CuRhLa (#187)
functional: r²SCAN
mean Bader atomic volume of lanthanum: 21.6 Å^3
mean Bader atomic volume of rhodium: 23.9 Å^3
mean Bader atomic volume of copper: 17.3 Å^3

La4AsP3 (Cmmm)
functional: r2SCAN+rVV10
mean Bader atomic volume of lanthanum: 22.5 Å^3
mean Bader atomic volume of arsenic: 34.8 Å^3
mean Bader atomic volume of phosphorus: 33.3 Å^3

K3CuF7 (P4/mbm)
functional: r²SCAN
mean Bader atomic volume of potassium: 18.8 Å^3
mean Bader atomic volume of copper: 6.3 Å^3
mean Bader atomic volume of fluorine: 14.6 Å^3

Ti5Sb8 (#98)
functional: r²SCAN
mean Bader atomic volume of titanium: 11.7 Å^3
mean Bader atomic volume of antimony: 27.6 Å^3

TlAg5Te4 (Immm)
functional: r2SCAN+rVV10
mean Bader atomic volume of thallium: 27.1 Å^3
mean Bader atomic volume of silver: 23.0 Å^3
mean Bader atomic volume of tellurium: 32.7 Å^3

Ba3PAt2 (#12)
functional: r2SCAN+rVV10
mean Bader atomic volume of barium: 31.2 Å^3
mean Bader atomic volume of phosphorus: 44.9 Å^3
mean Bader atomic volume of astatine: 56.7 Å^3

Y4ScMg (P4/mmm)
functional: r²SCAN
mean Bader atomic volume of yttrium: 27.9 Å^3
mean Bader atomic volume of scandium: 34.6 Å^3
mean Bader atomic volume of magnesium: 32.1 Å^3

TiYGe (#129)
functional: r²SCAN
mean Bader atomic volume of yttrium: 17.4 Å^3
mean Bader atomic volume of titanium: 14.6 Å^3
mean Bader atomic volume of germanium: 31.3 Å^3

Co19Y5 (#166)
functional: r²SCAN
mean Bader atomic volume of yttrium: 14.4 Å^3
mean Bader atomic volume of cobalt: 14.2 Å^3

AlU (#51)
functional: r²SCAN
mean Bader atomic volume of uranium: 21.1 Å^3
mean Bader atomic volume of aluminum: 15.8 Å^3

SnRh3Mg2 (#65)
functional: r²SCAN
mean Bader atomic volume of magnesium: 5.2 Å^3
mean Bader atomic volume of rhodium: 21.9 Å^3
mean Bader atomic volume of tin: 15.6 Å^3

Al3Nb2Hf2 (#191)
functional: r²SCAN
mean Bader atomic volume of hafnium: 17.0 Å^3
mean Bader atomic volume of niobium: 19.3 Å^3
mean Bader atomic volume of aluminum: 17.3 Å^3

GaCuPt6 (#225)
functional: r²SCAN
mean Bader atomic volume of platinum: 16.2 Å^3
mean Bader atomic volume of copper: 10.0 Å^3
mean Bader atomic volume of gallium: 10.1 Å^3

C18H26 (#2)
functional: r2SCAN+rVV10
mean Bader atomic volume of carbon: 9.4 Å^3
mean Bader atomic volume of hydrogen: 6.5 Å^3

rhombohedral perovskite AlLaO3
functional: r²SCAN
mean Bader atomic volume of lanthanum: 16.5 Å^3
mean Bader atomic volume of aluminum: 3.1 Å^3
mean Bader atomic volume of oxygen: 11.6 Å^3

Rh4Sr3Si4 (#71)
functional: r²SCAN
mean Bader atomic volume of strontium: 17.6 Å^3
mean Bader atomic volume of rhodium: 23.5 Å^3
mean Bader atomic volume of silicon: 18.0 Å^3

In2AgPo3At (#8)
functional: r2SCAN+rVV10
mean Bader atomic volume of silver: 27.0 Å^3
mean Bader atomic volume of indium: 27.1 Å^3
mean Bader atomic volume of polonium: 45.7 Å^3
mean Bader atomic volume of astatine: 52.6 Å^3

TiOF2 (#20)
functional: r2SCAN+rVV10
mean Bader atomic volume of titanium: 6.9 Å^3
mean Bader atomic volume of oxygen: 14.7 Å^3
mean Bader atomic volume of fluorine: 13.4 Å^3

MnMgCsCl6 (#5)
functional: r2SCAN+U+rVV10
mean Bader atomic volume of cesium: 38.6 Å^3
mean Bader atomic volume of magnesium: 5.5 Å^3
mean Bader atomic volume of manganese: 9.6 Å^3
mean Bader atomic volume of chlorine: 31.4 Å^3

SnPt15Mn4 (#123)
functional: r²SCAN
mean Bader atomic volume of manganese: 9.6 Å^3
mean Bader atomic volume of platinum: 16.9 Å^3
mean Bader atomic volume of tin: 13.3 Å^3

TlK3Rb2F6 (#12)
functional: r²SCAN
mean Bader atomic volume of rubidium: 25.4 Å^3
mean Bader atomic volume of potassium: 19.7 Å^3
mean Bader atomic volume of thallium: 29.3 Å^3
mean Bader atomic volume of fluorine: 17.6 Å^3

ZrCu3Ge2 (C2/m)
functional: r²SCAN
mean Bader atomic volume of zirconium: 15.2 Å^3
mean Bader atomic volume of copper: 12.5 Å^3
mean Bader atomic volume of germanium: 18.1 Å^3

Au2Ag2La (#139)
functional: r²SCAN
mean Bader atomic volume of lanthanum: 22.2 Å^3
mean Bader atomic volume of silver: 19.5 Å^3
mean Bader atomic volume of gold: 24.8 Å^3

Pb2NdAl3O8 (Pn-3m)
functional: r²SCAN
mean Bader atomic volume of lead: 25.6 Å^3
mean Bader atomic volume of neodymium: 16.5 Å^3
mean Bader atomic volume of aluminum: 3.5 Å^3
mean Bader atomic volume of oxygen: 17.4 Å^3

MnTlTeO6 (#149)
functional: r²SCAN
mean Bader atomic volume of thallium: 20.2 Å^3
mean Bader atomic volume of manganese: 6.7 Å^3
mean Bader atomic volume of tellurium: 8.8 Å^3
mean Bader atomic volume of oxygen: 13.5 Å^3

Sr3Mn2N4 (Pnna)
functional: r²SCAN
mean Bader atomic volume of strontium: 17.7 Å^3
mean Bader atomic volume of manganese: 11.3 Å^3
mean Bader atomic volume of nitrogen: 16.2 Å^3

CdPd2Sc (#225)
functional: r²SCAN
mean Bader atomic volume of scandium: 10.6 Å^3
mean Bader atomic volume of palladium: 20.7 Å^3
mean Bader atomic volume of cadmium: 17.0 Å^3

Fr2GeS3 (C2/m)
functional: r2SCAN+rVV10
mean Bader atomic volume of francium: 43.6 Å^3
mean Bader atomic volume of germanium: 13.4 Å^3
mean Bader atomic volume of sulfur: 35.9 Å^3

Ba3ZnPtO6 (R-3c)
functional: r²SCAN
mean Bader atomic volume of barium: 22.6 Å^3
mean Bader atomic volume of zinc: 10.9 Å^3
mean Bader atomic volume of platinum: 12.2 Å^3
mean Bader atomic volume of oxygen: 13.2 Å^3

SnTh2K2Te6 (#12)
functional: r2SCAN+rVV10
mean Bader atomic volume of potassium: 23.0 Å^3
mean Bader atomic volume of thorium: 24.2 Å^3
mean Bader atomic volume of tin: 26.1 Å^3
mean Bader atomic volume of tellurium: 51.5 Å^3

Rh3VTi4 (#139)
functional: r²SCAN
mean Bader atomic volume of titanium: 10.0 Å^3
mean Bader atomic volume of vanadium: 14.1 Å^3
mean Bader atomic volume of rhodium: 20.8 Å^3

PaInLiSe3 (#11)
functional: r2SCAN+rVV10
mean Bader atomic volume of lithium: 3.6 Å^3
mean Bader atomic volume of indium: 30.0 Å^3
mean Bader atomic volume of protactinium: 21.7 Å^3
mean Bader atomic volume of selenium: 36.6 Å^3